Within r2SCAN+rVV10, the reaction SnH2* → SnH* + H* (decomposition of an adsorbed fragment; the group's H moves to a surface Si atom that is two bonds from its site) bridging the two atoms of one dimer (Si and Si) on otherwise clean Si0.5Ge0.5(001)-2×1, strained to the lattice of Si (−2.0%) (2.36 nm² cell) (remark: one random arrangement of the alloy) is found to have a R(H-Si) in the transition-state geometry, new bond of 1.98 Å, a transition-state interatomic distance of the Sn–H bond broken in the reaction of 1.87 Å and a lower bound on ν‡ (imaginary mode, absolute value) of 166 cm^-1.